First-principles data

BaCdOSe [#186], -0.75% equibiaxial strain in (0001) | DFT (PBEsol) | energy relative to the unstrained cell 0.887 meV/atom | mean in-plane stress, positive in tension -0.718 GPa
MgTe [#166], +0.5% equibiaxial strain in (0001) | MACE-MPA-0+D3(BJ) (machine-learned potential) | energy relative to the unstrained cell 0.393 meV/atom | mean in-plane stress, positive in tension 0.388 GPa
CaPSY [#160] | r2SCAN meta-GGA | hole mass (harmonic mean over directions) 0.480 m_e
PbSe6Si2Sn [#149] | r2SCAN+rVV10 | volume 27.1 Å³ per atom